Compound, Space group, Method, Net magnetic moment [μB/atom]
GeVO(PO4), P-1, r2SCAN+U, 0.00
PbZrO4, P2/c, HSEsol, 0.00
ZrSn7O16, Immm, HSE06, 0.00
Li3LuCl6, C2, r2SCAN, 0.00
BaAg2SiS4, I-42m, r2SCAN, 0.00
Sn(SO4)2, C2/c, r2SCAN+rVV10, 0.00
Be2Sn2As3P, C2, r2SCANh, 0.00
NiAs-type BeTe, -, r2SCAN, 0.00